* AlScY2Ba4Se10 [No. 8]: r2SCAN formation enthalpy -2.1 eV atom⁻¹
* Hf2InSc2N5 [No. 166]: MACE-MPA-0 (machine-learned potential) elastic stiffness coefficient c44 22.00 GPa, Poisson's ratio from the Hill-averaged bulk and shear moduli 0.311